DFT results

r2SCAN run on monoclinic O5SiSnSr (C2/c) finished: max. polar LO freq. = 981 1/cm